Calculations on Ga$_{2}$TiO$_{4}$Se (space group No. 62) with r2SCAN+U+rVV10 yield a largest atomic magnetic moment of 0.34 Bohr magnetons, a volume magnetization μ$_{0M}$ of 0.00 T and an E(lowest non-FM order) − E(FM) of -2 meV per magnetic atom. With r2SCAN+rVV10, we obtain for KTlHg$_{2}$Te$_{4}$(211) (space group No. 121) (remark: perhaps lowered by a distortion) a specific surface energy of 0.20 J m-2. With r2SCAN+rVV10, we obtain for ScCr$_{3}$As$_{3}$ (space group No. 12) a volume per atom of 17.2 Å³/atom. Calculations on RbMgScS$_{3}$ (space group No. 63) with hybrid DFT (HSE06) yield a computed E$_{g}$ of 3.32 eV. With DFT (r2SCAN), we obtain for Na$_{2}$Mn$_{2}$GeO$_{5}$ (space group No. 62) a net spin moment of 0.00 μ_B/atom. Calculations on Ti$_{3}$CoN (space group No. 221) with DFT (r2SCAN) yield a net spin moment of 0.00 μ_B/atom. Calculations on Li$_{2}$Cu$_{2}$O$_{3}$ (space group No. 139) with DFT (r2SCAN) yield a density of 4.99 g/cc, an E$_{coh}$ of 3.99 eV atom⁻¹ and a DOS at E$_{F}$ of 0.117 per eV per atom. Calculations on VTeF (space group No. 131) with r2SCAN+rVV10 yield a largest atomic magnetic moment of 1.65 Bohr magnetons, a volume magnetization μ$_{0M}$ of 0.39 T, an abs((N_↑ − N_↓)/(N_↑ + N_↓)) at E$_{F}$ of 100 % and an E(lowest non-FM order) − E(FM) of 35 meV per magnetic atom. Calculations on Sc$_{4}$MgSi$_{2}$ (space group No. 57) with DFT (r2SCAN) yield a volume per atom of 20.8 Å³/atom. With DFT (r2SCAN), we obtain for ScHf2N (space group P2/m) a density of 10.21 g/cc, an E$_{hull}$ (compound itself excluded from the hull) of 12 meV atom⁻¹ and a DOS at E$_{F}$ of 0.35 per eV per atom. With DFT (r2SCAN), we obtain for Ag$_{2}$ZrGa (space group No. 139) a net spin moment of 0.00 μ_B/atom. With hybrid DFT (HSE06), we obtain for CaPtH6 (space group R-3m) a computed E$_{g}$ of 3.19 eV. Calculations on Rb$_{2}$ZnSb$_{2}$Te$_{5}$ (space group No. 62) with HSEsol yield an E$_{form}$ of -0.58 eV atom⁻¹. With DFT (r2SCAN), we obtain for CuIr$_{2}$O$_{5}$ (space group No. 15) a net spin moment of 0.00 μ_B/atom. With r2SCAN+U, we obtain for MnHf(BO$_{3}$)$_{2}$ (space group No. 148) a largest atomic magnetic moment of 4.34 Bohr magnetons, a volume magnetization μ$_{0M}$ of 0.00 T and an E(lowest non-FM order) − E(FM) of -1 meV per magnetic atom. Calculations on GaSnSbSe$_{5}$ (space group No. 12) (without spin polarization) with r2SCAN+rVV10 yield a volume per atom of 27.9 Å³/atom. Calculations on Ba$_{3}$FeWN$_{5}$ (space group No. 4) with DFT (r2SCAN) yield a net spin moment of 0.00 μ_B/atom. With DFT (r2SCAN), we obtain for Mg$_{5}$Fe$_{3}$H$_{20}$ (space group No. 119) an E$_{form}$ of -0.21 eV atom⁻¹. Calculations on MgMnScO4 (space group P31m) with r2SCAN+U yield a computed min. direct gap of 0.77 eV. With DFT (r2SCAN), we obtain for Zr$_{2}$CrB$_{2}$ (space group No. 127) a K$_{0}$ of 167 GPa. Calculations on Ta$_{3}$Fe$_{2}$Si (space group No. 12) with DFT (r2SCAN) yield a density of 13.08 g/cc, an E$_{hull}$ (compound itself excluded from the hull) of 21 meV atom⁻¹, an E$_{coh}$ of 6.65 eV atom⁻¹ and a DOS at E$_{F}$ of 0.50 per eV per atom. Calculations on Mo$_{2}$FeAl$_{8}$ (space group No. 12) (double counting: fixed, bands: r2scan, kelvin: 600) with r2SCAN+DMFT at 600 K with a fixed double counting yield a magnetic-ion PDOS normalized to the total DOS at the poorer DMFT gap edge (0 when the gap is absent or determined by a wide band) of 0.00 %. With hybrid DFT (HSE06), we obtain for Ba3Re2O9 (space group R-3m) a volume per atom of 14.1 Å³/atom. With r2SCAN+U, we obtain for cuprous ferrite (space group No. 110) an E$_{form}$ of -1.09 eV atom⁻¹. Measurements on CuFeO2 (hexagonal) find a formation enthalpy of -513 kJ/mol (298 K).